Y4Sb2O (I4/mmm) / r2SCAN / shear modulus 43 GPa / Young's modulus 110 GPa